Computed values

Formula  Symmetry  System  observed  Method  Remark  Ionisation energy [eV]
orthorhombic MgSiN2  Pna21  (010) surface, 6.5 Å film  -  DFT (PBEsol)  -  5.46
HfO2  Pca2_1  (100) surface, 5.2 Å film  -  DFT (PBE)  -  7.44
MgSiO3  C2/m  (001) surface, 22.2 Å film  -  DFT (PBE)  -  6.02
Si4H  -  two-dimensional (2D) nanosheet, with F for the outermost H  -  DFT (PBEsol)  -  6.49
ordered SnS0.5Se0.5  P2_1/m  two-dimensional (2D) nanosheet, 2 layers  -  rev-vdW-DF2  -  4.57
CaAlAs  P3m1  (11-20) surface, 9.9 Å film  -  r2SCAN meta-GGA  -  3.68
BiIr2NbS8  Pmn2_1  two-dimensional (2D) nanosheet, 2 layers  -  r2SCAN+D3(BJ)-ATM  doubtful  5.86
cubic AlN  F-43m  (110) surface, 4.6 Å film  AlN (P63mc): ionisation energy 9.5 eV (air-exposed epitaxial film, unchanged after sputter and anneal, synchrotron ARUPS)  r2SCAN meta-GGA  -  5.38
CdHgSe2  P3m1  (11-20) surface, 6.6 Å film  -  HSE06 hybrid DFT  -  6.26
Tl2O  R-3m  two-dimensional (2D) nanosheet, 2 layers  -  rVV10  -  4.88
4H-SnS2  -  two-dimensional (2D) nanosheet, 3 layers  SnS2 (P-3m1): ionisation energy 6.44 eV (single crystal, 300 K, slight surface contamination, possible band bending, XPS)  HSE06 hybrid DFT  -  7.25
SnSSe  P3m1  two-dimensional (2D) nanosheet, 2 layers  -  PBE+D3(BJ)  -  5.99
1T-SnSe2  P-3m1  two-dimensional (2D) nanosheet, 4 layers  -  HSE06@PBE  -  6.29
rock-salt MgS  -  (110) surface, 20.1 Å film  -  r2SCAN meta-GGA  -  5.25
Sn2S3Se  Imm2  (110) surface, 10.5 Å film  -  HSE06@PBE  -  6.42
ordered Mg0.5Zn0.5Te  P3m1  (11-20) surface, 11.2 Å film  -  DFT (PBE)  -  5.51
Sb2S3  C2/m  sheet, 1 layer  -  PBE+D3(BJ)  -  6.08
gamma-TeO2  P2_12_12_1  (010) surface, 5.1 Å film  -  DFT (PBE)  -  5.86
ordered In0.5Ga0.5P  P3m1  (11-20) surface, 4.0 Å film  -  DFT (PBEsol)  -  5.69
β-Si3N4  -  (0001) surface, 5.9 Å film  -  HSE06@PBE  -  7.01
ordered Mg0.5Cd0.5Se  I-42d  (110) surface, 4.2 Å film  -  DFT (PBE)  -  6.08
SnGe3  P3m1  (11-20) surface, 6.2 Å film, hydrogen-capped  -  rSCAN  -  5.20
ordered In0.5Ga0.5Se0.5Te0.5  -  neutral Te vacancy in a sheet, 36-atom cell  -  DFT (PBE)  doubtful  5.11
anatase-type ZrO2  I41/amd  (001) surface, 13.3 Å film  -  HSE06@PBE  -  7.14
Sn3Ge2S7Se3  -  sheet  -  DFT (PBEsol)  doubtful  6.02
rock-salt PbSe  Fm-3m  (110) surface, 17.6 Å film  -  DFT-LDA  -  4.95
In2GaP3  Imm2  (010) surface, 12.1 Å film  -  DFT-LDA  -  5.21
CsI3  Pnma  (001) surface, 5.0 Å film  -  PBE+D3(BJ)  -  5.99
ordered Mg0.5Zn0.5O  R-3m  (11-20) surface, 7.5 Å film  -  DFT (PBE)  -  4.42
BiSb  R3m  (11-20) surface, 13.3 Å film  -  r2SCAN meta-GGA  -  4.56
In5GaSe3Te2S  -  two-dimensional (2D) nanosheet  -  WC  doubtful  5.47
MgTaNbO6  P-42_1m  (100) surface, 9.5 Å film  -  HSE06 hybrid DFT  -  9.15